Vacancy-mediated migration of Rh in hexagonal tantalum nitride (space group P-62m) (substitutional on the Ta site, paired with V_Ta) was studied in PBEsol on r2SCAN geometries (remark: the same calculation in r2SCAN missed its lab check; may not be converged with the cell's size), where its E_a for diffusion at constant c_v equals 3.64 eV.
Vacancy-mediated migration of Sb in tetragonal copper dialuminide (space group I4/mcm) (substitutional on the Al site, paired with V_Al) was studied in PBEsol on r2SCAN geometries (remark: the same calculation in r2SCAN missed its lab check; an upper bound), where its E_a for diffusion at constant c_v equals 0.48 eV.
Vacancy-mediated migration of Cd in cubic hafnium nitride (space group Fm-3m) (substitutional on the N site, paired with V_N) was studied in RPBE on r2SCAN geometries (remark: the same calculation in r2SCAN missed its lab check), where its E_a for diffusion at constant c_v equals 2.65 eV.
Within r2SCAN, vacancy-mediated migration of Ag in cubic rhodium aluminide (space group Pm-3m) (substitutional on the Rh site, paired with V_Rh) (remark: this method missed its lab check; an upper bound) is found to have an E_a for diffusion at constant c_v of 3.34 eV.
Y migration by the vacancy mechanism in Ti5Si3 (space group P63/mcm) (on Ti's site, paired with a vacancy of Ti) was studied in optB86b-vdW on r2SCAN geometries (remark: the same calculation in r2SCAN missed its lab check; an upper bound), where its E_a for diffusion at constant c_v equals 2.70 eV.
Within RPBE on r2SCAN geometries, Ni migration by the vacancy mechanism in RuSi (space group Pm-3m) (on Si's site, paired with a vacancy of Si) (remark: the same calculation in r2SCAN missed its lab check; may not be converged with the cell's size) is found to have an E_a for diffusion at constant c_v of 2.75 eV.
Vacancy-mediated migration of Hf in cubic Ir-Al compound IrAl (space group Pm-3m) (substitutional on the Al site, paired with V_Al) was studied in PBEsol on r2SCAN geometries (remark: the same calculation in r2SCAN missed its lab check), where its E_a for diffusion at constant c_v equals 3.33 eV.
Within r2SCAN, vacancy-mediated migration of Pt in orthorhombic rhodium silicide (space group Pnma) (Rh-substitutional, in a pair with V_Rh, axes chosen so that c > a > b) (remark: this method missed its lab check) is found to have an E_a for diffusion at constant c_v of 2.89 eV.